Simulation summary

Formula  Functional  Remark  Thermochemical threshold at 0 K [eV]
dissociative electron capture by gaseous AgCl(C$_2$H$_4$) to form the AgCl⁻ anion and neutral C$_2$H$_4$  ωB97M-V//ωB97X-D3(BJ)  not checked against measurements  -0.36